Calculated properties

formula  symmetry  case  theory  remark  result
face-centered cubic niobium  -  -  PBEsol  doubtful: the cell is unstable against strain in DFT  C11 -26.78 GPa; C12 277.3 GPa; C44 -63.06 GPa
L12 Ni3Ge  Pm-3m  -  LDA  -  Hill-averaged Poisson ratio 0.311; aggregate compressional wave velocity V_P 6.287 km/s; polycrystalline transverse sound velocity 3.294 km/s; Debye temperature from elastic wave velocities 499.4 K
monoclinic Zn3MgO4  Cm  -1.5% biaxial strain in the (100) plane  rigid-ion Morse (force field)  -  strain energy E_s 3.019 meV per atom; average in-plane stress (σ_xx + σ_yy)/2 (tensile > 0) -2.831 GPa
orthorhombic Ga3In5N8  Cmm2  -  PBEsol  -  V/N 13.8 Å³ per atom